First-principles data

Heusler Ni2ZnGe was studied in derived from VASP (r2SCAN), and from the RPA on the lowest face (on RPBE's orbitals, with r2SCAN's relaxation), where its ratio of shear modulus times atomic spacing to surface energy by the RPA equals 7.5.